Relaxed structures from a DFT study of C on Si's site near the interface of SiO2 on the polar faces of 4H-SiC

They can include metastable forms and reference structures, such as a clean host or a free molecule. Learned potentials proposed many of the starting structures, and made any amorphous part.

A periodic cell (C183H16O126Si239, charge -1, net moment 1 μB), relaxed in HSE06:
564
Lattice="10.6704 11.089 0 -11.524 11.089 0 -0.8096 0.6209 25.9901" pbc="T T T"
C 4.055 4.624 0.509
C 3.641 15.72 0.541
C 3.166 7.617 0.637
C 0.971 5.293 0.737
C -4.942 6.849 0.732
C 6.164 6.85 0.698
C -7.915 7.625 0.672
C -2.833 9.018 0.728
C 8.278 9.028 0.699
C 7.539 12.129 0.743
C -6.591 12.711 0.663
C 4.505 12.72 0.652
C 1.46 13.461 0.745
C -1.54 14.1 0.724
C -2.291 17.159 0.721
C 1.888 2.375 0.781
C -1.079 3.045 0.808
C -1.91 6.056 0.826
C 0.18 8.282 0.818
C -5.789 9.8 0.829
C 5.304 9.81 0.786
C -8.777 10.559 0.789
C 2.311 10.554 0.766
C -0.679 11.195 0.775
C 10.426 11.199 0.782
C -3.582 12.041 0.824
C -4.499 14.953 0.759
C 6.61 14.972 0.796
C -0.23 19.381 0.824
C 0.641 16.418 0.983
Si 2.754 5.843 1.177
Si -7.892 13.978 1.243
Si 3.19 13.981 1.242
Si 2.366 16.946 1.239
Si 4.881 8.074 1.331
Si 7.035 10.319 1.274
Si 0.148 14.667 1.294
Si -2.766 15.384 1.282
Si -5.778 16.195 1.28
Si 5.314 16.208 1.318
Si -3.651 18.397 1.325
Si 0.61 3.574 1.402
Si -2.357 4.311 1.406
Si -0.224 6.58 1.448
Si -3.242 7.312 1.367
Si -6.213 8.077 1.37
Si 1.891 8.815 1.351
Si -1.119 9.502 1.381
Si -4.068 10.291 1.357
Si -7.056 11.036 1.383
Si 4.028 11.037 1.36
Si -10.063 11.747 1.401
Si 1.019 11.749 1.378
Si -4.917 13.242 1.359
Si 6.167 13.257 1.358
Si -0.619 17.662 1.437
Si 1.476 19.908 1.373
Si -1.539 20.583 1.386
Si 9.207 12.448 1.512
Si -1.897 12.452 1.49
C 2.753 5.837 3.13
C 4.88 8.066 3.216
C 1.906 8.801 3.239
C 7.036 10.308 3.193
C 4.035 11.031 3.242
C -4.928 13.233 3.248
C 6.167 13.234 3.245
C -7.901 13.981 3.172
C 3.193 13.982 3.168
C 0.19 14.691 3.23
C -2.78 15.454 3.205
C -5.793 16.193 3.188
C 5.309 16.194 3.218
C 2.361 16.939 3.184
C -3.641 18.402 3.215
C 0.622 3.604 3.278
C -2.357 4.35 3.277
C -0.218 6.566 3.301
C -3.218 7.31 3.253
C -6.21 8.065 3.252
C -1.097 9.517 3.268
C -4.064 10.288 3.251
C -7.058 11.031 3.262
C -10.054 11.753 3.278
C 1.043 11.754 3.262
C -1.915 12.475 3.339
C 9.177 12.473 3.345
C -0.656 17.669 3.298
C 1.484 19.892 3.255
C -1.524 20.609 3.268
Si 2.346 4.121 3.826
Si 4.454 6.333 3.817
Si 6.596 8.562 3.823
Si -6.207 14.471 3.841
Si 4.881 14.47 3.849
Si 1.906 15.211 3.812
Si -4.075 16.672 3.826
Si 0.212 1.892 3.93
Si -0.649 4.84 3.9
Si -3.653 5.587 3.867
Si 1.501 7.068 3.854
Si -1.513 7.803 3.895
Si -4.5 8.56 3.869
Si -7.484 9.302 3.883
Si 3.608 9.302 3.862
Si 0.618 10.026 3.879
Si 8.726 10.746 3.902
Si -2.365 10.754 3.908
Si -5.348 11.514 3.879
Si 5.743 11.511 3.86
Si -8.335 12.264 3.866
Si 2.755 12.263 3.854
Si -0.216 12.989 3.909
Si -3.214 13.73 3.864
Si 7.871 13.716 3.897
Si -1.079 15.925 3.862
Si 4.039 17.427 3.862
Si 1.074 18.155 3.861
Si -1.943 18.89 3.888
Si 0.193 21.111 3.89
C 2.346 4.122 5.737
C 4.456 6.34 5.723
C 1.497 7.07 5.75
C 6.593 8.561 5.727
C -6.21 14.468 5.743
C 1.916 15.21 5.732
C -4.078 16.682 5.729
C 0.202 1.894 5.803
C -0.652 4.846 5.778
C -3.651 5.59 5.759
C -1.51 7.805 5.778
C -4.503 8.557 5.761
C -7.486 9.3 5.776
C 3.61 9.301 5.758
C 0.624 10.028 5.776
C -2.368 10.754 5.789
C 8.724 10.751 5.783
C -5.352 11.504 5.768
C 5.744 11.501 5.754
C -8.338 12.259 5.768
C 2.76 12.258 5.759
C -0.221 12.986 5.791
C -3.223 13.725 5.757
C 7.87 13.717 5.777
C 4.887 14.466 5.751
C -1.08 15.935 5.755
C 4.037 17.43 5.757
C 1.068 18.16 5.755
C -1.941 18.896 5.771
C 0.195 21.116 5.783
Si -5.789 16.198 6.349
Si 0.644 3.626 6.382
Si -2.366 4.356 6.377
Si 2.767 5.842 6.379
Si -0.212 6.577 6.372
Si -3.228 7.322 6.372
Si -6.208 8.064 6.388
Si 4.888 8.063 6.362
Si 1.91 8.797 6.386
Si -1.083 9.531 6.4
Si -4.077 10.276 6.401
Si 7.015 10.272 6.391
Si -7.057 11.025 6.397
Si 4.037 11.023 6.386
Si -10.04 11.754 6.406
Si 1.056 11.757 6.398
Si -1.941 12.488 6.375
Si 9.152 12.48 6.387
Si -4.932 13.228 6.371
Si 6.158 13.222 6.378
Si -7.906 13.98 6.386
Si 3.184 13.978 6.383
Si 0.213 14.716 6.371
Si -2.792 15.449 6.358
Si 5.308 16.194 6.371
Si 2.338 16.927 6.383
Si -0.644 17.661 6.362
Si -3.659 18.411 6.353
Si 1.482 19.883 6.394
Si -1.514 20.616 6.399
C -0.208 6.581 8.248
C -3.231 7.33 8.246
C -2.79 15.448 8.242
C -5.794 16.202 8.236
C -0.638 17.669 8.242
C -3.662 18.421 8.232
C 0.648 3.627 8.26
C -2.363 4.354 8.255
C 2.763 5.842 8.278
C -6.208 8.064 8.278
C 4.889 8.064 8.26
C -9.188 8.796 8.284
C 1.91 8.797 8.278
C -1.083 9.535 8.285
C -4.08 10.28 8.293
C 7.015 10.278 8.285
C -7.06 11.021 8.292
C 4.036 11.02 8.285
C -10.042 11.758 8.295
C 1.054 11.76 8.29
C -1.945 12.482 8.252
C 9.151 12.478 8.259
C -4.939 13.217 8.256
C 6.155 13.213 8.262
C -7.907 13.975 8.285
C 3.188 13.973 8.285
C 0.219 14.718 8.254
C 5.303 16.197 8.252
C 2.334 16.929 8.282
C -1.512 20.623 8.284
Si -1.053 3.103 8.849
Si -1.93 6.113 8.827
Si -1.482 14.196 8.842
Si -4.528 14.948 8.827
Si 6.568 14.943 8.838
Si -2.36 17.203 8.817
Si 1.057 5.346 8.908
Si -4.93 6.829 8.893
Si -7.907 7.564 8.918
Si 3.192 7.566 8.911
Si 0.202 8.301 8.9
Si -2.797 9.046 8.904
Si -5.785 9.785 8.925
Si 5.31 9.783 8.918
Si -8.763 10.522 8.916
Si 2.333 10.523 8.912
Si -11.76 11.264 8.907
Si -0.662 11.268 8.903
Si -3.646 12.009 8.912
Si 7.448 12.004 8.915
Si -6.636 12.742 8.936
Si 4.456 12.74 8.938
Si -9.61 13.49 8.922
Si 1.483 13.491 8.92
Si -7.485 15.698 8.911
Si 3.608 15.695 8.918
Si 0.627 16.434 8.906
Si -5.358 17.92 8.881
Si -0.228 19.387 8.898
Si -3.227 20.133 8.899
C -1.042 3.091 10.709
C -1.931 6.119 10.674
C -1.469 14.184 10.704
C -4.539 14.938 10.679
C 6.558 14.934 10.688
C -2.361 17.211 10.666
C 1.055 5.343 10.817
C -4.929 6.829 10.787
C -7.903 7.567 10.823
C 3.195 7.569 10.817
C 0.197 8.295 10.79
C -2.799 9.045 10.798
C -5.786 9.784 10.827
C 5.31 9.785 10.824
C -8.768 10.524 10.803
C 2.329 10.525 10.801
C -11.764 11.274 10.797
C -0.667 11.275 10.795
C -3.643 12.013 10.822
C 7.452 12.011 10.826
C -9.613 13.499 10.827
C 1.482 13.499 10.827
C -7.483 15.699 10.817
C 3.612 15.697 10.824
C 0.626 16.431 10.817
C -5.357 17.92 10.779
C -0.232 19.384 10.788
C -3.229 20.135 10.795
C -6.641 12.741 10.865
C 4.453 12.739 10.868
Si -2.363 4.353 11.09
Si -2.79 15.444 11.085
Si -5.325 5.092 11.388
Si 2.767 5.845 11.447
Si -0.255 6.561 11.394
Si -3.212 7.299 11.386
Si -9.2 8.799 11.415
Si 1.899 8.8 11.415
Si -1.081 9.544 11.391
Si -4.075 10.282 11.436
Si 7.019 10.28 11.441
Si -10.051 11.765 11.402
Si 1.045 11.766 11.404
Si -1.935 12.517 11.448
Si -4.916 13.256 11.444
Si -5.75 16.183 11.381
Si -0.684 17.65 11.392
Si -3.641 18.388 11.382
Si -1.511 20.631 11.392
Si -1.51 1.424 11.452
Si 0.606 3.622 11.452
Si -6.195 8.06 11.462
Si 4.902 8.061 11.459
Si -7.073 11 11.476
Si 4.022 10.998 11.478
Si 6.179 13.252 11.451
Si -7.92 13.993 11.494
Si 3.173 13.991 11.499
Si 0.177 14.711 11.453
Si 2.337 16.932 11.452
C -2.358 4.337 12.813
C -2.784 15.428 12.809
C -5.28 5.082 13.267
C -0.284 6.532 13.295
C -3.195 7.269 13.28
C -9.22 8.798 13.288
C 1.879 8.797 13.291
C -1.08 9.559 13.26
C -4.077 10.282 13.324
C 7.017 10.282 13.332
C -10.048 11.769 13.257
C 1.048 11.768 13.261
C -5.705 16.172 13.26
C -0.713 17.621 13.292
C -3.623 18.358 13.277
C -1.508 20.647 13.261
C -1.516 1.451 13.428
C 0.564 3.627 13.402
C 2.785 5.86 13.35
C -6.178 8.056 13.402
C 4.92 8.056 13.401
C -7.077 10.983 13.397
C 4.017 10.981 13.402
C -1.941 12.543 13.423
C -4.902 13.27 13.375
C 6.193 13.267 13.384
C 0.136 14.716 13.406
C 2.356 16.948 13.356
C -7.941 14.015 13.455
C 3.153 14.012 13.463
Si -0.903 4.793 13.839
Si -3.459 5.436 13.788
Si -1.501 7.815 13.841
Si -1.331 15.882 13.838
Si -3.885 16.526 13.784
Si -1.928 18.903 13.84
Si -2.742 2.881 13.871
Si -6.543 6.299 13.917
Si 4.556 6.299 13.914
Si 1.423 7.072 13.889
Si -10.48 10.048 13.876
Si 0.618 10.048 13.88
Si -2.368 10.777 13.922
Si 8.728 10.773 13.931
Si -8.362 12.24 13.95
Si -3.168 13.971 13.867
Si 0.993 18.162 13.889
Si 0.223 1.876 13.983
Si 2.245 4.2 14.034
Si -4.432 8.528 13.954
Si 6.664 8.526 13.958
Si -7.542 9.218 14.026
Si 3.556 9.216 14.032
Si -5.354 11.522 13.96
Si 5.736 11.522 13.972
Si 2.731 12.237 13.96
Si -0.204 12.963 13.989
Si -6.174 14.507 13.953
Si 4.92 14.506 13.96
Si 1.816 15.288 14.044
C -2.376 4.407 15.128
C -2.805 15.496 15.126
H 1.267 7.143 15.337
H 0.831 18.235 15.336
O -6.308 6.164 15.545
O 4.792 6.163 15.542
O -1.557 7.948 15.471
O -10.427 10.222 15.519
O 0.667 10.216 15.525
O -1.985 19.028 15.471
O 0.424 1.665 15.642
O 1.981 4.497 15.648
O -4.104 8.564 15.584
O 6.992 8.557 15.588
O -7.771 8.947 15.642
O -2.361 10.516 15.552
O 8.735 10.504 15.56
O -5.461 11.541 15.575
O 5.604 11.55 15.588
O -8.572 12.127 15.578
O 2.518 12.117 15.59
O -0.005 12.748 15.649
O -6.01 14.723 15.582
O 5.079 14.722 15.59
O 3.329 8.941 15.651
O 1.555 15.58 15.66
Si -2.61 9.008 16.118
Si -3.037 20.082 16.127
H -2.393 4.449 16.213
Si -9.995 11.644 16.202
Si 1.094 11.635 16.217
H -2.823 15.535 16.211
Si -6.344 16.005 16.512
Si 4.747 16.007 16.516
H -0.726 1.765 17.073
Si 2.393 5.143 17.085
O 2.446 6.758 17.087
Si -8.026 8.256 17.101
Si 3.077 8.255 17.115
Si -5.313 11.851 17.14
H -1.149 12.88 17.106
Si 1.962 16.234 17.097
O 2.016 17.848 17.076
Si 5.748 11.865 17.154
O -4.089 12.883 17.321
O 6.983 12.887 17.323
O -7.656 15.657 17.385
O 3.441 15.663 17.4
O -4.841 5.288 17.649
O -2.35 8.954 17.685
O -6.653 12.555 17.732
O -5.269 16.375 17.651
O -2.775 20.014 17.694
O -6.573 8.201 17.79
O 4.53 8.204 17.807
O -9.869 11.514 17.799
O 1.214 11.498 17.819
O 4.418 12.582 17.761
O -1.116 1.543 17.926
O -5.04 10.417 17.853
O 6.033 10.434 17.872
O -9.032 9.107 18.041
O -1.532 12.644 17.958
O 2.076 9.107 18.061
O 1.497 4.6 18.316
O 1.069 15.718 18.338
Si -2.945 13.245 18.407
Si 8.153 13.255 18.374
O -2.397 3.786 18.497
Si -5.53 9.084 18.635
O -2.84 14.864 18.564
O -2.168 6.478 18.667
Si 5.564 9.094 18.657
O -2.594 17.566 18.76
Si -2.716 7.985 18.919
Si -9.63 10.335 18.911
Si 1.466 10.325 18.939
O -4.325 8.086 19.034
Si -3.138 19.08 18.96
Si -6.991 13.31 19.13
O -4.748 19.2 19.068
Si -5.229 5.054 19.246
Si 4.092 13.344 19.164
Si -5.675 16.133 19.246
O -8.552 13.7 19.258
O 2.549 13.781 19.345
O -6.063 14.577 19.396
O 5.055 14.591 19.42
Si -2.412 5.083 19.465
Si -2.862 16.16 19.542
Si 1.871 3.717 19.638
O -0.384 21.146 19.602
H -6.279 5.95 19.719
O 0.059 10.013 19.656
Si 1.41 14.87 19.695
H -6.738 17.025 19.697
O -3.397 12.501 19.769
O 7.724 12.564 19.771
O -6.248 9.568 19.981
O 4.846 9.582 20.003
O -3.881 5.249 20.122
O -8.607 10.66 20.139
O -4.35 16.337 20.144
O 0.512 3.015 20.169
O 2.495 10.673 20.16
O 0.06 14.132 20.184
O -2.035 8.552 20.25
O -6.59 12.256 20.272
O 4.501 12.279 20.296
O -2.457 19.699 20.275
O -1.316 4.868 20.622
Si -7.063 10.772 20.661
Si 4.039 10.79 20.683
O -1.786 15.933 20.713
Si -1.017 9.667 20.814
Si -1.422 20.821 20.794
O 2.424 4.657 20.864
O 1.884 15.857 20.923
Si -0.526 3.611 21.275
O -1.891 10.932 21.294
O 9.24 11.006 21.289
Si -2.894 12.209 21.275
Si 8.231 12.274 21.27
Si -0.989 14.656 21.327
O -1.576 2.484 21.722
O -2.012 13.491 21.698
O 1.05 6.692 21.759
O 0.338 17.728 21.935
O -0.58 20.204 22.032
O -0.244 8.999 22.07
Si 1.651 5.241 22.171
O -6.635 10.682 22.213
O 4.506 10.711 22.232
O -4.214 11.959 22.192
O 6.912 12.044 22.198
Si 1.089 16.327 22.276
O 0.403 4.216 22.472
O -0.047 15.193 22.54
Si 0.19 7.622 22.767
Si -0.302 18.866 22.869
Si -5.506 11.496 23.071
Si 5.617 11.559 23.072
O -1.126 6.774 23.224
O 2.521 5.48 23.508
O -1.793 18.494 23.505
O 2.024 16.616 23.571
O 4.801 12.706 23.833
O -6.317 12.626 23.857
O -2.264 4.454 24.131
O 1.136 7.894 24.055
O -3.591 15.277 24.1
O 0.717 19.061 24.104
O -7.42 14.776 24.236
O 3.61 14.796 24.233
O -1.324 2.033 24.34
O -6.059 5.985 24.334
O -7.16 8.185 24.307
O -4.41 8.205 24.335
O 3.918 8.206 24.284
O 6.629 8.286 24.274
O 2.327 10.104 24.337
O -4.993 10.563 24.268
O 6.168 10.694 24.305
O -1.847 13.125 24.302
O -6.483 17.096 24.308
O -2.821 21.483 24.348
O -8.686 10.132 24.387
O -2.413 10.37 24.367
O -11.093 11.23 24.368
O -0.04 11.277 24.356
O 2.2 12.646 24.372
O -8.911 12.679 24.398
Si -1.502 5.867 24.499
C -1.931 17.654 24.534
Si -7.85 16.251 24.61
Si 3.206 16.273 24.638
O -1.178 16.747 24.743
Si 5.299 7.518 24.818
Si -8.638 8.581 24.823
Si 2.421 8.558 24.778
Si 7.305 9.687 24.834
Si -7.445 13.286 24.77
Si 3.633 13.299 24.756
Si -5.782 7.499 24.856
Si -3.803 9.665 24.859
Si -9.593 11.327 24.94
Si 1.461 11.319 24.913
Si 9.636 11.628 24.91
Si -1.521 11.669 24.895
Si -2.972 14.167 24.954
Si -2.29 3.116 25.074
O -0.095 5.65 25.317
O -2.956 18.058 25.279
O -2.532 6.751 25.386
O -4.062 12.914 25.44
O 7.033 13.227 25.36
H 0.586 14.063 25.639
H -5.237 15.542 25.649
H 0.995 3.003 25.677
H -0.653 8.864 25.714
H -6.593 10.437 25.726
H 4.464 10.44 25.683
H 5.825 15.59 25.692
H -1.048 19.978 25.72
